{"compound": "Sc4AsSb3", "space_group": "Cmmm", "method": "r²SCAN+SOC", "density of states within about 0.2 eV of the Fermi level [states/eV per atom]": 0.141}
{"compound": "Ba1 Ni2 P2", "space_group": "I4/mmm, no. 139", "system": "+3.6% biaxial strain in (001), no Poisson relaxation", "method": "PBEsol+SOC", "density of states within about 0.2 eV of the Fermi level [states/eV per atom]": 0.715}
{"compound": "Al1 Mg2 Pt1", "space_group": "P63/mmc, no. 194", "method": "HSE06", "density of states within about 0.2 eV of the Fermi level [states/eV per atom]": 0.238}
{"compound": "C1 Ge4 Pb1", "space_group": "I-4m2, no. 119", "system": "at 3 GPa", "method": "HSE06", "density of states within about 0.2 eV of the Fermi level [states/eV per atom]": 0.192}
{"compound": "Ca1 Fe1 Ge2 Mn1", "space_group": "I-4m2, no. 119", "method": "LAK", "density of states within about 0.2 eV of the Fermi level [states/eV per atom]": 0.579, "spin polarisation near the Fermi level [%]": -18.58, "largest spin moment on one atom [μB]": 3.612}
{"compound": "Au1 Ca4 Cu1", "space_group": "I422, no. 97", "method": "r²SCAN", "density of states within about 0.2 eV of the Fermi level [states/eV per atom]": 0.678}
{"compound": "Hf1 N3 Y2", "space_group": "I4/mmm, no. 139", "method": "rMS-RPBEl", "density of states within about 0.2 eV of the Fermi level [states/eV per atom]": 0.178}
{"compound": "copper", "system": "applied [001]–[110] shear of +1.8%", "method": "rSCAN", "density of states within about 0.2 eV of the Fermi level [states/eV per atom]": 0.283, "mean Fermi velocity [10⁵ m/s]": 11.54, "energy relative to the unstrained cell [meV/atom]": 0.944, "shear stress [GPa]": 1.562}
{"compound": "Ag5 Pt1", "space_group": "P-62m, no. 189", "method": "r²SCAN", "density of states within about 0.2 eV of the Fermi level [states/eV per atom]": 0.272, "Drude plasma energy (mean over directions) [eV]": 6.930, "Drude plasma energy (in the basal plane) [eV]": 7.024, "Drude plasma energy (along c) [eV]": 6.739, "resistivity times mean free path, ρλ (mean over directions) [10⁻¹⁶ Ω m²]": 11.01, "resistivity times mean free path, ρλ (in the basal plane) [10⁻¹⁶ Ω m²]": 10.79}
{"compound": "Au1 Cs2 F6 Pb1", "space_group": "Fm-3m, no. 225", "method": "r²SCAN", "density of states within about 0.2 eV of the Fermi level [states/eV per atom]": 0.171}
{"compound": "Mo1 Nb1 Ta2", "space_group": "F-43m, no. 216", "system": "cell parameters taken from NbW2Mo", "method": "HSE06", "density of states within about 0.2 eV of the Fermi level [states/eV per atom]": 0.853}
{"compound": "TiGaN2", "space_group": "R3m", "method": "HSE06", "density of states within about 0.2 eV of the Fermi level [states/eV per atom]": 0.177}
{"compound": "Hf2 N3 Ti1", "space_group": "I4/mmm, no. 139", "method": "HSE06", "density of states within about 0.2 eV of the Fermi level [states/eV per atom]": 0.274}
{"compound": "Cu2 Li1 Si1", "space_group": "Fm-3m, no. 225", "system": "at 10 GPa", "method": "r²SCAN", "density of states within about 0.2 eV of the Fermi level [states/eV per atom]": 0.202, "mean Fermi velocity [10⁵ m/s]": 11.37}
{"compound": "Al1 N3 Y2", "space_group": "P-3m1, no. 164", "system": "cell parameters taken from Sc2AlN3", "method": "PBEsol", "density of states within about 0.2 eV of the Fermi level [states/eV per atom]": 0.021, "shear modulus (Hill average) [GPa]": 179.8, "Young's modulus (Hill average) [GPa]": 464.4, "elastic constant C11 [GPa]": 567.5, "elastic constant C12 [GPa]": 250.7, "elastic constant C13 [GPa]": 279.7}
{"compound": "Cu4 Ir1 Pd3", "space_group": "P4/mmm, no. 123", "method": "BLYP", "density of states within about 0.2 eV of the Fermi level [states/eV per atom]": 0.904}
{"compound": "Co5Li", "space_group": "P4/mmm", "method": "r²SCAN", "density of states within about 0.2 eV of the Fermi level [states/eV per atom]": 0.607, "spin polarisation near the Fermi level [%]": -59.37, "largest spin moment on one atom [μB]": 1.921}
{"compound": "Mo3 Ta2 W1", "space_group": "Amm2, no. 38", "method": "HSE06", "density of states within about 0.2 eV of the Fermi level [states/eV per atom]": 0.421}
{"compound": "Ag1 Mg6 Sn1", "space_group": "P4/mmm, no. 123", "method": "HSE06", "remark": "doubtful", "density of states within about 0.2 eV of the Fermi level [states/eV per atom]": 0.365}
{"compound": "Nb4Cu3", "space_group": "P6/mmm", "method": "TASK", "density of states within about 0.2 eV of the Fermi level [states/eV per atom]": 0.808}
{"compound": "Cu4 Si1", "space_group": "I4/m, no. 87", "method": "OFR2", "density of states within about 0.2 eV of the Fermi level [states/eV per atom]": 0.256}
{"compound": "AgCu2SbTe4", "space_group": "I-42m", "system": "+1.5% biaxial strain in the (110) plane", "method": "PBEsol", "density of states within about 0.2 eV of the Fermi level [states/eV per atom]": 0.311, "energy relative to the unstrained cell [meV/atom]": 3.323, "mean in-plane stress, positive in tension [GPa]": 1.205}
{"compound": "MoCu", "space_group": "P63/mmc", "method": "PBEsol", "density of states within about 0.2 eV of the Fermi level [states/eV per atom]": 1.204, "mean Fermi velocity [10⁵ m/s]": 2.596, "Drude plasma energy (mean over directions) [eV]": 4.547, "Drude plasma energy (in the basal plane) [eV]": 4.475, "Drude plasma energy (along c) [eV]": 4.687, "resistivity times mean free path, ρλ (mean over directions) [10⁻¹⁶ Ω m²]": 7.886}
{"compound": "Al3 Ta1 Ti2", "space_group": "P2/m, no. 10", "method": "PBEsol", "density of states within about 0.2 eV of the Fermi level [states/eV per atom]": 0.674, "shear modulus (Hill average) [GPa]": 75.18, "Young's modulus (Hill average) [GPa]": 190.3, "Drude plasma energy (mean over directions) [eV]": 4.511, "resistivity times mean free path, ρλ (mean over directions) [10⁻¹⁶ Ω m²]": 11.27, "Poisson's ratio (Hill average)": 0.266}